DFT results

Compound & Case & Method & Remark & Ga 1s XPS binding energy shift (initial-state approximation) referenced to the mean of all Ga sites in the defect-free film [eV] & Initial-state Ga 1s core-level binding energy shift relative to the same atom in the defect-free structure [eV] \\
\hline
InGaZnO4 quenched into the amorphous state at 3 K ps⁻¹ & Ga atom (bonded to 4 O; 3.82 Å from the defect) at an O vacancy holding one H (charge -1; as H on metal; the missing O was bonded to 1 In, 1 Ga and 1 Zn; nearest metals In at 1.7 Å, Ga at 1.8 Å, Zn at 2.1 Å, Zn at 2.8 Å and Ga at 3.1 Å) & r²SCAN & not checked against measurements; a learned potential made the glass; metals trap two of the electrons, and in HSE06 such forms are almost never as stable as charge +1; without the cell's charged background, about 0.2 eV higher per unit of positive charge; with the core hole its sign may differ & 0.02 & 0.05 \\